First-principles data

At the DFT-PBEsol level, Ir2Ni2SiGe3 in Pm (under biaxial strain of +3% in the (001) plane, other dimensions fixed) shows a mean distance to the nearest neighbour of 2.400 Å, a shortest distance from Ge to its first shell of neighbours of 2.394 Å and a longest distance from Ge to its first shell of neighbours of 2.951 Å. According to DFT (LDA), a 2D slab of Ta3TiSe8 has a mean distance to the nearest neighbour of 2.523 Å, a height between the outermost atoms of 3.380 Å, a lattice constant a of 3.415 Å, a lattice constant b of 11.81 Å and a mean distance from the Ti site to its 6 nearest neighbours of 2.509 Å. According to DFT-PBE, TiMoN in R3m (lattice fixed to that of TiMoC) has a mean distance to the nearest neighbour of 2.107 Å and a mean distance from the N site to its 6 nearest neighbours of 2.114 Å. At the DFT-PBE level, NiZnSn2 in P-3m1 (under biaxial strain of -3% in the (0001) plane, other dimensions fixed) shows a mean distance to the nearest neighbour of 2.572 Å, a shortest distance from Ni to its first shell of neighbours of 2.535 Å and a longest distance from Ni to its first shell of neighbours of 2.609 Å. At the DFT-PBE level, FeAl2O4 spinel (uniaxially strained by +2% along [110], zero transverse strain) shows a mean distance to the nearest neighbour of 1.951 Å, a shortest distance from Al to its first shell of neighbours of 1.939 Å and a longest distance from Al to its first shell of neighbours of 1.958 Å. According to DFT-PBEsol, a 2D slab of Zn2PBr (uniaxial strain of +1.5% parallel to the shortest primitive vector) has a mean distance to the nearest neighbour of 2.350 Å, a height between the outermost atoms of 3.615 Å, a shortest distance from P to its first shell of neighbours of 2.249 Å, a longest distance from P to its first shell of neighbours of 2.298 Å and a transverse strain in the plane of -0.702 %. According to DFT-PBEsol, SnPb3S4 in Pm-3m (lattice fixed to that of SnPb3Se4) has a mean distance to the nearest neighbour of 3.030 Å and a mean distance from the S site to its 6 nearest neighbours of 3.030 Å. According to DFT-PBE, LaNbO4 in Cmmm (lattice fixed to that of ErNbO4) has a mean distance to the nearest neighbour of 2.000 Å and a mean distance from the La site to its 6 nearest neighbours of 2.291 Å. At the DFT-PBEsol level, RuCo2Cu in Imm2 (uniaxially strained by -4.5% along [010], zero transverse strain) shows a mean distance to the nearest neighbour of 2.435 Å, a shortest distance from Co to its first shell of neighbours of 2.435 Å and a longest distance from Co to its first shell of neighbours of 2.548 Å. According to DFT-PBEsol, RuCuAg in I4mm (under biaxial strain of +1.5% in the (110) plane, other dimensions fixed) has a mean distance to the nearest neighbour of 2.628 Å, a shortest distance from Ag to its first shell of neighbours of 2.640 Å and a longest distance from Ag to its first shell of neighbours of 2.901 Å. According to DFT-PBEsol, SiSn in Cm (uniaxially strained by -3% along [010], zero transverse strain) has a mean distance to the nearest neighbour of 2.461 Å, a shortest distance from Si to its first shell of neighbours of 2.333 Å and a longest distance from Si to its first shell of neighbours of 2.583 Å. At the DFT-PBEsol level, TaNbRu2 in P4/mmm (under biaxial strain of +3% in the (100) plane, other dimensions fixed) shows a mean distance to the nearest neighbour of 2.745 Å, a shortest distance from Nb to its first shell of neighbours of 2.891 Å and a longest distance from Nb to its first shell of neighbours of 3.110 Å. At the DFT-r2SCAN level, MnP-type PtGe in Pnma (under biaxial strain of +1.6% in the (001) plane, other dimensions fixed) shows a mean distance to the nearest neighbour of 2.493 Å, a shortest distance from Ge to its first shell of neighbours of 2.493 Å and a longest distance from Ge to its first shell of neighbours of 2.736 Å. According to DFT-PBEsol, BaSrHfTiO6 in F-43m (under biaxial strain of -2.4% in the (001) plane, other dimensions fixed) has a mean distance to the nearest neighbour of 2.112 Å, a shortest distance from Sr to its first shell of neighbours of 2.788 Å and a longest distance from Sr to its first shell of neighbours of 2.823 Å. According to DFT-r2SCAN, GaN in Fm-3m (lattice fixed to that of ScN) has a mean distance to the nearest neighbour of 2.255 Å and a mean distance from the Ga site to its 6 nearest neighbours of 2.255 Å. According to DFT-PBEsol, Ta3VO10 in Pm (under biaxial strain of +1.6% in the (001) plane, other dimensions fixed) has a mean distance to the nearest neighbour of 1.855 Å, a shortest distance from Ta to its first shell of neighbours of 1.849 Å and a longest distance from Ta to its first shell of neighbours of 2.240 Å.